CaF2-type CoSi$_2$, substitutional Ni on the Co site, 1 out of 8 | DFT (PBE) (remark: doubtful: it includes the strain energy of another functional's geometry) | energy of substitution: -0.19 eV
tetragonal ordered W$_{0.5}$Mo$_{0.5}$O$_3$ in P4cc, No. 103, substitutional Ta on the W site, 1 out of 4 | LAK (remark: doubtful: the moment doesn't fit the electron count, so bands are partly filled on this k-mesh) | total magnetic moment per cell: 0.550 μB | highest spin moment of any atom: 0.072 μB
In₄TeSSe₂ in Cm, No. 8 | HSE06@PBE | computed direct band gap: 0.820 eV
(11$\bar{2}$0) rhombohedral Mg$_2$Zn$_3$S$_3$Se$_2$ surface in R3m, No. 160, t$_{film}$ = 5.9 Å | PW91 (remark: doubtful: it includes the strain energy of another functional's geometry) | surface formation energy: 0.50 J/m2